Calculated properties

reaction Ru(EtCp)(dmpd)* → Ru(dmpd)* + (EtCp)* on Ru(0001) precovered with 0.6 (EtCp) per nm², 1.59 nm² cell, dmpd: 2,4-dimethylpentadienyl by rev-vdW-DF2 (remark: DFT didn't follow the whole path; the saddle is mainly another motion than the bond's breaking) → stretched Ru-C bond length in the TS geometry (bond breaking) 2.16 angstrom, magnitude of the imaginary vibrational wavenumber at the saddle point, slab kept rigid 51 1/cm, total net Bader charge of the adsorbed species in the TS geometry -0.16 e, zero-point vibrational energy correction to the forward reaction barrier -0.13 eV
reaction Ru(Cp)* + H* → Ru* + CpH* on Ru/Si-terminated CsCl-type RuSi(110) by rev-vdW-DF2 (remark: the saddle is only one stage's, and another may be higher; DFT didn't follow the whole path) → stretched Ru-C bond length in the TS geometry (bond breaking) 2.51 angstrom, forming C-H bond distance at the TS 1.11 angstrom, magnitude of the imaginary vibrational wavenumber at the saddle point, slab kept rigid 91 1/cm, total net Bader charge of the adsorbed species in the TS geometry -0.55 e, zero-point vibrational energy correction to the forward reaction barrier 0.06 eV